First-principles data

Calculations on dissociative ionization of gaseous Rh(SiH3)(CO)2 to Rh(CO)2⁺ + SiH3 + 2e⁻ by electron impact with CCSD(T)//ωB97X-D3(BJ) (remark: not checked against measurements; a ground state's spin is unsure) yield a thermochemical threshold energy at 0 K of 10.79 eV.